DFT results

Q: What does DFT-LDA give for the (110) surface plane of Fe2CoNi [P4/mmm, #123] (6.2 Å thin film)?
A: The density of electronic states g(E) within roughly 0.2 eV on either side of the Fermi level is 1.018 states/eV per atom, the spin polarization near EF is -61.64 % and the maximum spin magnetic moment on a single atom is 2.887 μ_B.

Q: What does LAK give for Mn substituting for Fe in BaFe2Al9 [P6/mmm] (1 in 4) (remark: doubtful: it includes the strain energy of another functional's geometry)?
A: The substitution energy E_sub is -0.3 eV.